{"formula": "Ge2Sb2S5", "sg": "P-3m1", "xc": "r2SCAN+rVV10", "ratio of bulk modulus to shear modulus": 1.55, "longitudinal wave velocity [km s⁻¹]": 3.51, "shear-wave speed cs [km s⁻¹]": 2.07, "average acoustic velocity [km s⁻¹]": 2.29, "θ_Debye [K]": 241, "minimum lattice thermal conductivity [W/(m·K)]": 0.53}